Calculated properties

According to r2SCAN meta-GGA, NaCuNb2S4 (P3m1) has a crystallographic density Dx of 4.84 g/cm³, an energy relative to competing phases of 78 meV/atom and a cohesion energy of 4.86 eV/atom.
At the HSE06 hybrid DFT level, TlTaO4 (P2/c) shows a net spin moment of 0.0 μB/atom.
At the HSE06 hybrid DFT level, BaSrLaAlO5 (Pbcm) shows a net spin moment of 0.0 μB/atom.
According to r2SCAN meta-GGA, a neutral missing O atom (VO) in Sr8MgAl3Nb4O24 (Pm-3m) has a change in total supercell magnetisation on introducing a vacancy of 0.00 Bohr magnetons.
At the r2SCAN meta-GGA level, ZnNb4S8 (F-43m) shows an E_f of -1.2 eV/atom.
At the r2SCAN+rVV10, with faces that a learned potential relaxed and DFT didn't level, Fe2SnSe5 (P21/c) shows a 5 nm particle formation energy from slabs optimized with a machine learning potential rather than DFT of -0.228 eV/atom.
At the HSE06 hybrid DFT level, K2SrTh4Mg6P6N4S (I4/mmm) shows a calculated VBM–CBM gap of 1.2 eV.
According to r2SCAN meta-GGA, the TbCrSi (10-10) surface (P-62m) has a surface formation energy of 1.6 J m-2.